With HSE06-D3//r²SCAN+rVV10, we obtain for AlMe2Cl adsorbed on GaN(0001), with NH2 on three in four of the top Ga atoms and NH3 on the rest (adsorbed as the whole molecule, 0.95 per square nanometre) (remark: not checked against measurements; the slab has an unscreened polarization field; counts from the monomer, though the vapour can be largely dimers) an adsorption energy, negative when adsorption is favourable of -1.46 eV.

With optB88-vdW//rev-vdW-DF2, we obtain for atomic Cl adsorbed on Al-terminated θ-CuAl2(001) precovered with 4.1 CH3 per nm² (in-plane cell area 1.46 nm²) (remark: the same calculation in rev-vdW-DF2 missed its lab check on clean surfaces; the surface itself rearranges) a surface binding energy of the adsorbate, E_b (negative if bound) of -3.93 eV and a ΔΔE_ads vs. clean surface (positive = weaker binding) of 0.01 eV.

Calculations on 1,2,4-triazole adsorbed on amorphous HfO2 with 6.7 OH per nm² (adsorbed as the whole molecule, 0.84 per square nanometre) with HSE06-D3//r²SCAN+rVV10 (remark: not checked against measurements; one small patch, and a learned potential made the glass) yield an adsorption energy, negative when adsorption is favourable of -1.51 eV.

With r²SCAN+rVV10, we obtain for dicobalt hexacarbonyl tert-butylacetylene adsorbed on Si(111), with one CH3 on each top Si atom (adsorbed as the whole molecule, 0.87 per square nanometre) (remark: not checked against measurements) an adsorption energy, negative when adsorption is favourable of -0.72 eV.

Calculations on hexane adsorbed on α-cristobalite SiO2(101) with 4.9 single silanols per nm² (adsorbed as the whole molecule, 0.61 per square nanometre) with r²SCAN+rVV10 (remark: this method missed its lab check) yield an adsorption energy, negative when adsorption is favourable of -0.50 eV.

Calculations on RuCp2 adsorbed on hydroxylated wurtzite ZnO(10-10), with 3.0 terminal OH, 3.0 bridging OH and 3.0 H2O per nm² (adsorbed as the whole molecule, 0.75 per square nanometre) with r²SCAN+rVV10 (remark: not checked against measurements) yield an adsorption energy, negative when adsorption is favourable of -0.74 eV.

Calculations on adsorbed BCl3 on Mo(321) with r²SCAN+rVV10//rev-vdW-DF2 (remark: the same calculation in rev-vdW-DF2 missed its lab check; some starts fell apart, so it may be short-lived) yield a surface binding energy of the adsorbate, E_b (negative if bound) of -2.66 eV and a formation energy (gas-phase references: HCl, BH3, H2) of -5.07 eV.

With r²SCAN+rVV10, we obtain for Si(OEt)4 adsorbed on amorphous Al2O3 with 7.2 F per nm² (adsorbed as the whole molecule, 0.45 per square nanometre) (remark: not checked against measurements; one small patch, and a learned potential made the glass; the surface is metastable, as it has a lower form) an adsorption energy, negative when adsorption is favourable of -2.25 eV.

With RPBE-D3//r²SCAN+rVV10, we obtain for SiF2(ads) on β-Si3N4(0001), surface termination 6.0 NH2/nm² + 6.0 NH/nm² (adsorbed as the whole molecule, 0.67 per square nanometre) (remark: not checked against measurements; at best metastable, as a reacted form is lower in r2SCAN+rVV10) an adsorption energy, negative when adsorption is favourable of -1.12 eV.

Calculations on CH3 adsorbed on bare Cu(111) (coverage 1.14 per nm², intact) with rev-vdW-DF2 (remark: the same calculation in r2SCAN+rVV10 missed its lab check) yield an adsorption energy, negative when adsorption is favourable of -1.63 eV.

With rev-vdW-DF2//r²SCAN+rVV10, we obtain for SiH2(NHtBu)2 adsorbed on bare anatase TiO2(101) (adsorbed as the whole molecule, 0.52 per square nanometre) (remark: not checked against measurements; at best metastable, as a reacted form is lower in r2SCAN+rVV10) an adsorption energy, negative when adsorption is favourable of -1.22 eV.

With RPBE//rev-vdW-DF2, we obtain for HCHO/MoSi2(110) (tetragonal phase, Mo/Si-terminated) (remark: the same calculation in rev-vdW-DF2 missed its lab check) a surface binding energy of the adsorbate, E_b (negative if bound) of -1.08 eV and a formation energy (gas-phase references: CH4, H2O, H2) of 1.29 eV.